Computed values

Calculations on Ga2Al2B2Sb5P (C2) with r²SCAN yield an atomic volume of 24 Å^3/atom. Calculations on tetragonal RuNiSrGe₂ (I4̄m2) with GGA-PBEsol yield a ρλ figure of merit for basal-plane transport of 20.87 10⁻¹⁶ Ω m², a c-axis resistivity–mean free path product of 16.15 10⁻¹⁶ Ω m², a Poisson's ratio (Voigt–Reuss–Hill average) of 0.236, a polycrystalline longitudinal sound velocity of 4.787 km s⁻¹, a v_t (polycrystal) of 2.813 km s⁻¹ and a Debye temperature Θ_D from the average sound velocity of 354.4 K. Calculations on rhombohedral RuLaBa₂O₆ (R3̄) ((0001) in-plane biaxial strain of -1.5%) with GGA-PBEsol (remark: not the ground state; without LO-TO splitting) yield a highest-frequency Γ mode without LO–TO splitting of 746 1/cm. With optB88-vdW+SOC, we obtain for cubic tetranickel nitride (Pm3̄m) ((001) in-plane biaxial strain of +1.2%) a computed band-gap energy of 0.0 eV. Calculations on rhombohedral scandium(III) sulfide (R3̄c) ((112̄0) in-plane biaxial strain of -0.8%) with r²SCAN yield a ΔE vs. the undeformed cell of 1.147 meV per atom and a mean in-plane stress (negative in compression) of -1.095 GPa. Calculations on tetragonal Pd₃NbMg₂ (P4/mmm) with GGA-PBEsol yield an atomic volume of 16 Å^3/atom. With DFT-LDA, we obtain for cubic AlCuNiTi (F4̄3m) ((001) in-plane biaxial strain of +0.5%) a density of electronic states g(E) within roughly 0.2 eV on either side of the Fermi level of 0.520 states/eV per atom and a mean Fermi velocity ⟨v_F⟩ of 3.128 10⁵ m/s. Calculations on monoclinic ordered Cs₀.₂K₀.₈H (C2/m) with GGA-PBEsol yield an ε_s of 9. With MS-PBEl, we obtain for tetragonal AgZr₅ (P4/mmm) a density of electronic states g(E) within roughly 0.2 eV on either side of the Fermi level of 1.081 states/eV per atom. With GGA-PBEsol, we obtain for monoclinic In₂Ag₂SeS₃ (C2) a bulk modulus K of 60 GPa. Calculations on BeHgMg2S4 (R3m) with DFT-LDA yield a formation energy from the elements of -1.0 eV/atom. Calculations on Mo3CuAl2 (Amm2) with HSE12+SOC yield a density of electronic states g(E) within roughly 0.2 eV on either side of the Fermi level of 0.448 states/eV per atom. With DD-r2SCANH, we obtain for trigonal GaSrNaF₆ (P312) a computed lowest direct band-gap energy E_dir of 12.67 eV. Calculations on TiNb3 (Fm-3m) (on the lattice of TiW3) with r²SCAN yield a density of electronic states g(E) within roughly 0.2 eV on either side of the Fermi level of 1.576 states/eV per atom and a mean Fermi velocity ⟨v_F⟩ of 4.609 10⁵ m/s. With HISS, we obtain for orthorhombic PdRa₂O₃ (Immm) an atomic volume of 19 Å^3/atom. Calculations on wurtzite zinc selenide (P6₃mc) (uniaxial strain ∥ [112̄0]: -0.5%) with rMS-RPBEl yield a computed lowest direct band-gap energy E_dir of 1.576 eV. Measurements on unstrained ZnSe (wurtzite, P63mc) find a band gap of 2.8 eV. Calculations on tetragonal Mo₂SrSi₂C (P4/mmm) (+1.2% shear deformation between [100] and [001]) with GGA-PBEsol (remark: without LO-TO splitting) yield a highest-frequency Γ mode without LO–TO splitting of 575 1/cm. Calculations on trigonal Al₂GaAs₃ (P31m) with r²SCAN yield a computed lowest direct band-gap energy E_dir of 1.603 eV. Calculations on rhombohedral PtTe (R3̄m) (uniaxial strain ∥ [11̄00]: +1.2%) with rev-vdW-DF2 yield a density of electronic states g(E) within roughly 0.2 eV on either side of the Fermi level of 0.516 states/eV per atom, a mean Fermi velocity ⟨v_F⟩ of 7.206 10⁵ m/s, a ΔE vs. the undeformed cell of 0.914 meV per atom and a uniaxial stress (tension positive) of 0.972 GPa. Calculations on trigonal Hf₃C₂N (P3̄m1) with r2SCAN+D3(BJ)-ATM yield a density of electronic states g(E) within roughly 0.2 eV on either side of the Fermi level of 0.147 states/eV per atom. Calculations on NaIF2 (P63/mmc) with HSE yield an atomic volume of 21 Å^3/atom. With r²SCAN, we obtain for cubic V₄TaHf (F4̄3m) a density of electronic states g(E) within roughly 0.2 eV on either side of the Fermi level of 1.941 states/eV per atom. Calculations on rhombohedral PdBa₂Se (R3̄m) with GGA-PBEsol (remark: doubtful) yield a mean clamped-ion dielectric constant of 9.353, a mean phonon thermal conductivity κ_ph at a temperature of 300 K of 2.865 W m-1 K-1, an in-plane (⊥ c) lattice thermal conductivity at 300 K of 2.708 W m-1 K-1, a κ_L,c(300 K) of 3.179 W m-1 K-1, an average κ_L at 300 K (isotopically pure) of 2.913 W m-1 K-1 and a long-wavelength index of refraction (isotropic average) of 3.058. With GGA-PBEsol, we obtain for rhombohedral MgCa₄Se₅ (R3̄m) a lowest Γ-point phonon frequency excluding acoustic modes (imaginary reported as negative) of 59.10 1/cm.